Simulation summary

r2SCAN gives orthorhombic DyAlGe [Cmcm] (remark: 4f moments left out) a net moment of 0.00 μB per atom.

r2SCAN predicts that rhombohedral ScTaN$_{2}$ [R$\bar{3}$m] has a net moment of 0.00 μB per atom.

r2SCAN gives orthorhombic PrZnSn [Pnma] (remark: 4f moments left out; the magnetic order is undecided) a net moment of 0.08 μB per atom.

r2SCAN predicts that orthorhombic BeB$_{2}$ [Cmcm] has a net moment of 0.00 μB per atom.

r2SCAN gives hexagonal HfGe$_{2}$ [P6$_{2}$22] a net moment of 0.00 μB per atom.

vdW-DF-cx predicts that rhombohedral CaSn$_{2}$As$_{2}$ [R$\bar{3}$m] has a net moment of 0.00 μB per atom.

r2SCAN predicts that In2AsSe [P4/mmm] has a net moment of 0.00 μB per atom.

r2SCAN gives cubic Ni$_{6}$ZnSb [Fm$\bar{3}$m] a net moment of 0.16 μB per atom.

vdW-DF-cx gives orthorhombic Ca$_{7}$Bi$_{3}$O$_{2}$ [Cmmm] a net moment of 0.00 μB per atom.

r2SCAN predicts that monoclinic Ca$_{3}$Ac$_{2}$Si$_{4}$ [P2$_{1}$/c] has a net moment of 0.00 μB per atom.

r2SCAN+rVV10 predicts that tetragonal NaLaSe$_{4}$ [P4/nbm] has a net moment of 0.00 μB per atom.

r2SCAN+rVV10 predicts that monoclinic La$_{5}$Te$_{7}$ [C2/m] has a net moment of 0.00 μB per atom.

r2SCAN+rVV10 gives triclinic SrWN$_{3}$ [P1] a net moment of 0.00 μB per atom.

r2SCAN predicts that cubic Tm$_{3}$Sb$_{5}$O$_{12}$ [I$\bar{4}$3m] (remark: 4f moments left out) has a net moment of 0.00 μB per atom.

HSE06+D3 predicts that Sb4Te3Se3 [Pmc21] has a net moment of 0.00 μB per atom.

r2SCAN+rVV10 gives SnTe [R3m] a net moment of 0.00 μB per atom.

r2SCAN predicts that CePtSi2 [Cmcm] has a net moment of 0.00 μB per atom.

r2SCAN+U gives Ca4FeAl5Si6O24(OH)2 [Pm] a net moment of 0.00 μB per atom.

r2SCAN+U predicts that monoclinic Li$_{2}$Ni$_{3}$F$_{8}$ [C2/m] (remark: the magnetic order is undecided) has a net moment of 0.46 μB per atom.

r2SCAN gives tetragonal NdCoGa$_{5}$ [P4/mmm] (remark: 4f moments left out) a net moment of 0.00 μB per atom.

r2SCAN+rVV10 gives tetragonal SrLa$_{2}$Se$_{4}$ [I$\bar{4}$2d] a net moment of 0.00 μB per atom.

r2SCAN predicts that hexagonal PuFeAl [P$\bar{6}$2m] (remark: the magnetic order is undecided) has a net moment of 1.11 μB per atom.

r2SCAN predicts that CaBiTaO5 [Pbca] has a net moment of 0.00 μB per atom.

r2SCAN+rVV10 predicts that A-type Dy$_{2}$O$_{3}$ (remark: 4f moments left out) has a net moment of 0.00 μB per atom.

r2SCAN predicts that trigonal Li$_{2}$CdO$_{2}$ [P$\bar{3}$m1] has a net moment of 0.00 μB per atom.

r2SCAN gives orthorhombic CaGaO(BO$_{3}$) [Ccc2] a net moment of 0.00 μB per atom.

r2SCAN+rVV10 predicts that orthorhombic CaBr$_{2}$·2H$_{2}$O [Pbcn] has a net moment of 0.00 μB per atom.

HSE06 predicts that trigonal Ho$_{2}$O$_{2}$Se [P$\bar{3}$m1] (remark: 4f moments left out) has a net moment of 0.00 μB per atom.

r2SCAN predicts that hexagonal NaNbO$_{2}$ [P6$_{3}$/mmc] has a net moment of 0.00 μB per atom.

r2SCAN+rVV10 predicts that Sn2SiTe6 [C2/c] has a net moment of 0.00 μB per atom.

r2SCAN gives rhombohedral PbGeO$_{3}$ [R$\bar{3}$] a net moment of 0.00 μB per atom.

r2SCAN+rVV10 gives Mg2NF [I41/amd] a net moment of 0.00 μB per atom.